DFT results

Within DD-PBE0 on HSE06 geometries, Pd at the Hf position in monoclinic HfO2 (charge +1, spin 1/2, about C1 symmetry, nucleus: O with 1 Pd at 1.97 Å and 3 Hf at 2.16 to 2.30 Å, 3.97 Å from the atom with the most spin) is found to have an isotropic part of the ¹⁷O hyperfine tensor of 3.97 MHz, an anisotropic ¹⁷O hyperfine coupling constant b (A∥ = a + 2b) of 2.82 MHz, an e²qQ/h for ¹⁷O of -7.33 MHz and a Voronoi spin population of the atom of -0.009 electrons.